First-principles data

Within RPBE//rev-vdW-DF2, the reaction Ta(NH)I2* → Ta(HI)NI* on N-terminated ε-TaN(10-11) (remark: this method puts whole depositions too far uphill) is found to have a reaction energy for separately adsorbed reactants and products of 1.94 eV.

Within RPBE//rev-vdW-DF2, the reaction Ni(acac)* → Ni* + acac* on Ni/Si-terminated NiSi(111) (acac: acetylacetonate) (remark: this method puts whole depositions too far uphill) is found to have a reaction energy for separately adsorbed reactants and products of -0.25 eV.

Within r2SCAN+rVV10, the etch step (*N)2SiF2 + HF(g) → (*N)SiF3 + *NH (HF breaking the Si-N back bond; once the site has reacted with 1 HF; the site also has a dative bond to *NH2) on β-Si3N4(0001) with 6.0 F and 6.0 NH per nm² (1.50 nm² cell) (remark: not checked against measurements; other bonds change too) is found to have a ΔE (separated reactants → product) of -1.72 eV and an E(product) − E(separated reactants) at the best site found of -1.72 eV.

Within RPBE//rev-vdW-DF2, cleavage of fluorine from surface-bound SiH₂F, with SiH₂ and F both staying adsorbed, on Mo₃Si(110) terminated by silicon (remark: not checked against measurements) is found to have a reaction energy for separately adsorbed reactants and products of 0.05 eV.

Within optB88-vdW//rev-vdW-DF2, scission of surface-bound HCOOH into surface-bound HCO and OH on Ir(111) (remark: not checked against measurements) is found to have a reaction energy for separately adsorbed reactants and products of 0.12 eV.

Within PBE0-D3(BJ) on r2SCAN+rVV10 geometries, the reaction Si-O + HF → Si-F + H-O of one molecule with one Si-O bond in amorphous Si2N2O (at one 1.68 Å bond picked for a low product, with the attacked Si bonded to 3 O and 1 N, and the leaving O to 2 Si at an angle of 89° to the bond) (remark: the same calculation in r2SCAN+rVV10 missed its lab check on reaction energies; a learned potential made the glass; other bonds change too; the molecule splits at another bond first) is found to have a net reaction energy E_rxn (reference: molecule in vacuum and empty glass matrix, negative values favorable) of -1.26 eV.

*Al(CH₃CH(CH₂)CH₃)3I → *Al(CH₃CH(CH₂)CH₃)2I + *CH₃CH(CH₂)CH₃ on Al₃Ti(110) (Al-terminated) was studied in RPBE//rev-vdW-DF2 (remark: this method puts whole depositions too far uphill), where its reaction energy for separately adsorbed reactants and products equals -0.17 eV.

The reaction C3H9Si* + H2 → C3H10Si + H* at a full inhibitor layer of (dimethylamino)trimethylsilane (bound by SiMe3(NMe2) → SiC3H9* + C2H6N*; 1.3 per nm²) on bare TiSi₂(001) in the C54 phase (1.57 nm² cell) was studied in rev-vdW-DF2//r2SCAN+rVV10 (remark: r2SCAN+rVV10 missed its lab check on layers' densities and losses; the slab has a lower form), where its reaction energy from the separated reactants to the separated products equals 0.51 eV.

Within r2SCAN+rVV10, the reaction Ti-O + H2O → Ti-OH + H-O of one molecule with one Ti-O bond in amorphous SrTiO3 (at one 1.96 Å bond picked for a low product, with the attacked Ti bonded to 5 O, and the leaving O to 2 Ti and 1 Sr at angles of 103° and 121° to the bond) (remark: this method missed its lab check on reaction energies; a learned potential made the glass; other bonds change too; the search is unsure in glasses with a metal; the attacked bond doesn't fully break) is found to have a net reaction energy E_rxn (reference: molecule in vacuum and empty glass matrix, negative values favorable) of -1.39 eV.

The reaction O-H* + Ru(EtCp)2 → O-Ru(EtCp)* + EtCpH (Ru(EtCp)2 = bis(ethylcyclopentadienyl)ruthenium) at a full inhibitor layer of bis(dimethylamino)dimethylsilane (bound by SiMe2(NMe2)2 + 2 H* → SiC4H13N* + C2H7N; 2.0 per nm²), less one molecule per cell, on a-WO₃ surface (4.1 OH nm⁻²) representing the native oxide of tungsten (1.46 nm² cell) was studied in optB88-vdW//r2SCAN+rVV10 (remark: not checked against measurements; one patch of a glass that a learned potential made), where its ΔE, separated reactants → adsorbed products equals 0.30 eV and its reaction energy from the separated reactants to the separated products equals 0.58 eV.

Within rev-vdW-DF2, SiHCl* → SiCl* + H* on W(110) (remark: not checked against measurements) is found to have a reaction energy for separately adsorbed reactants and products of -0.49 eV.

The reaction Ru(EtCp)2 → C14H17Ru* + H* (by C-H scission; Ru(EtCp)2 = bis(ethylcyclopentadienyl)ruthenium) at a full inhibitor layer of 3-hexyne (bound by hexyne → C6H9* + ½ H2; 3.4 per nm²) on bare Co(0001) (1.47 nm² cell) was studied in rev-vdW-DF2//r2SCAN+rVV10 (remark: not checked against measurements), where its ΔE, separated reactants → adsorbed products equals 1.27 eV.

Within RPBE//rev-vdW-DF2, dissociation of adsorbed Si₂H₆ into 2 adsorbed SiH₃ on Mo(110) at a Si precoverage of 10.7 nm⁻² (1.12 nm² cell) (remark: not checked against measurements) is found to have a reaction energy for separately adsorbed reactants and products of -1.21 eV.

Within rev-vdW-DF2, the reaction CH3CH* → CH2CH* + H* on Al/Co-terminated CoAl(110) (remark: not checked against measurements) is found to have a reaction energy for separately adsorbed reactants and products of -0.47 eV.

the decomposition of adsorbed star-like C4 to adsorbed CCC and an adsorbed C atom over Si-terminated NiSi₂(111) (star-C4: three bare carbon atoms around a fourth) was studied in optB88-vdW//rev-vdW-DF2 (remark: not checked against measurements; the surface itself rearranges), where its reaction energy for separately adsorbed reactants and products equals -0.55 eV.

the dissociation of adsorbed H₂ to 2 adsorbed H atoms on the Si termination of tetragonal WSi₂(112) was studied in RPBE//rev-vdW-DF2 (remark: not checked against measurements), where its reaction energy for separately adsorbed reactants and products equals -1.06 eV.